r2SCAN+rVV10 run on layered hexagonal phase of AlN containing zinc at 16.7% and zirconium at 16.7% of the cation sites, constrained to stay flat, pinned to the wurtzite polymorph's (0001) surface mesh, biaxial in-plane strain of -1%, cation disorder from a single Al32Zn8Zr8N48 SQS finished: crystal volume per cation-sublattice site = 20.75 Å³, axial ratio c/a = 1.478, σin-plane, mean (+ tensile, − compressive) = -29.3 GPa
PBEsol ΔSCF on r2SCAN+rVV10 geometries run on θ-TaN(0001), with a full layer of NH in the places of the next N, Ta atom (in Cl3H2NTa; bonded to N and 3 Cl, and to N of the surface) of the adsorbed product of the step N-TaCl4* + NH2 → N-TaCl3(NH2)* + Cl (earlier: TaCl5 binds at N-H and loses Cl as HCl), coverage 1.12 per nm² (remark: its lab check passed, but had no case like this; an idealized termination; the slab is probably too thin, so it may be 0.4 eV off; the product may have lower forms; less sure for a transition metal in a compound) finished: Ta 4f7/2 core-level shift with respect to the substrate line = 0.99 eV